Computed values

With r2SCAN, we obtain for a self-supporting film (orientation (100), thickness 0.69 nm) of NbAs (niobium monoarsenide) (No. 109) (4 atomic planes, ordered array of 2.4 O adatoms per nm² on the upper surface) (remark: not checked against measurements) an energy of adsorption per oxygen atom from 1/2 O2, negative when bound, neglecting zero-point vibrations of -5.40 eV.